crystal  symmetry  system  functional  result
Co₃Cr₄O₆F₆  I4̄3m  -  r²SCAN  magnetization M 1.1 μB per atom
Sn₆O  P3̄1m  at 8 GPa  PBEsol  near-Fermi-level density of states (DOS, window half-width ≈ 0.2 eV) 0.543 states/eV per atom